crystal; case; method; remark; ⁶⁷Zn quadrupolar coupling constant C_Q [MHz]
a-InGaZnO4 at a low density of 5.53 g/cm³; "Zn atom (bonded to 4 O; 3.84 Å from the defect) at interstitial H (charge -1; as H on metal; nearest metals Ga at 1.7 Å, Zn at 1.8 Å, Zn at 2.1 Å, Zn at 3.3 Å and Ga at 3.7 Å)"; LAK on r2SCAN geometries; "such values missed their lab check; a learned potential made the glass; usually not the lowest form at this charge; includes a lasting rearrangement of the glass"; -26.6